| Crystal | Case | Method | Remark | Result |
|---|---|---|---|---|
| amorphous In-Ga mixed oxide with a molar In-to-Ga ratio of 2:1 | O atom (bonded to 2 In; to 3 In without the defect; 3.02 Å from the defect) at interstitial H (charge -1; as a hydroxyl; nearest metals Ga at 2.5 Å, In at 2.5 Å, In at 2.9 Å, In at 2.9 Å and Ga at 2.9 Å) | r2SCAN | such values missed their lab check; a learned potential made the glass; metals trap two of the electrons, and in HSE06 such forms are almost never as stable as charge +1; includes a lasting rearrangement of the glass | quadrupole coupling C_Q of ¹⁷O 4.10 MHz; field-gradient asymmetry η 0.86 |
| amorphous Ga-Zn mixed oxide with a molar Ga-to-Zn ratio of 2:1 | O atom (bonded to 2 Ga and 1 Zn; 3.36 Å from the defect) at interstitial H (charge -1; as H on metal; nearest metals Ga at 1.7 Å, Ga at 1.8 Å, Zn at 2.7 Å, Zn at 3.0 Å and Ga at 3.1 Å) | LAK on r2SCAN geometries | such values missed their lab check; a learned potential made the glass; usually not the lowest form at this charge | quadrupole coupling C_Q of ¹⁷O 5.46 MHz |